DFT results

| formula | space group | system | expt. | functional | bulk modulus [GPa] |
|---|---|---|---|---|---|
| rock salt ClRb | Fm-3m, cubic | - | bulk modulus 15.55 GPa (rocksalt, 298 K, isothermal, from compiled elastic constants) | DFT-PBEsol | 17 |
| PtRuSi2Zr | I-4m2, tetragonal | - | - | DFT-PBEsol | 209 |
| Pd3Rh | Pm-3m | - | - | DFT-PBEsol | 228 |
| BInTi2 | P63/mmc, hexagonal | - | - | MACE-MPA-0 (machine-learned potential) | 126 |
| AsB2N | P-4m2, tetragonal | - | - | DFT-PBEsol | 206 |
| rock salt CHf | - | 8 GPa | CHf (rock salt, Fm-3m) at ambient pressure: bulk modulus 243 GPa (single crystal, from measured single-crystal elastic constants) | DFT-PBEsol | 287 |
| Au2InSb | P-6m2, hexagonal | - | - | DFT-PBEsol | 96 |
| HfNb3C4 | Pm-3m | - | - | DFT-PBEsol | 306 |
| ordered Si0.5Sn0.5 | P-6m2, hexagonal | +1.5% (0001) biaxial strain | - | DFT-PBEsol | 55 |
| Al3Ba2Ge3H3Sr | R3, rhombohedral | - | - | PET-OMAD-S (machine-learned potential) | 48 |
| beta-AgI | - | - | bulk modulus 24 GPa (β) | DFT-PBEsol | 34 |
| CaCu5 | P6/mmm, hexagonal | - | - | PET-OMAD-S (machine-learned potential) | 98 |